First-principles data

Formula & Space group & Case & Theory & Remark & Result & experimental value \\
\hline
Al3 In1 Se4 & Pm-3m & +1.6% uniaxial strain along [110], other dimensions held & HSE & without LO-TO splitting & top zone-centre optical mode 184 cm-1 & - \\
Cu1 Li1 Na1 P1 S4 & I-4 & - & GGA-PBEsol & - & average electronic part of the relative permittivity 5.708; isotropically averaged refractive index n(λ → ∞) 2.389 & - \\
Al4 Cl4 S3 Se1 & P3m1 & - & r²SCAN+D3(BJ) & - & V/N 23.9 Å³ per atom & - \\
wurtzite GaN & P6$_{3}$mc & -1.2% uniaxial strain along [1-100] & B3LYP & - & calculated bandgap 3.55 eV & unstrained GaN (wurtzite, P63mc): band gap 3.4 eV (at Γ) \\
Al1 Cd1 Ni1 Zr1 & P-6m2 & - & r²SCAN & - & formation energy -0.26 eV/atom & - \\
Ag2HgGeS2Se2 & Fmm2 & - & r²SCAN & without LO-TO splitting & top zone-centre optical mode 348 cm-1 & - \\
Cd1 Hg4 Se1 Te4 & R3m & +3% biaxial strain in the (11-20) plane & r²SCAN & - & unit-cell parameter a 4.672 Å; cell parameter along the c axis 57.77 Å; ρ 7.065 g/cm3; average distance from each atom to its closest neighbor 2.815 Å; distance from mercury to the closest atom in its first coordination shell 2.766 Å; largest Hg–ligand distance in the first coordination shell 2.892 Å & - \\
InAl2BAs4 & P3m1 & - & optB88-vdW & doubtful: it includes the strain energy of another functional's geometry & formation energy -0.12 eV/atom & - \\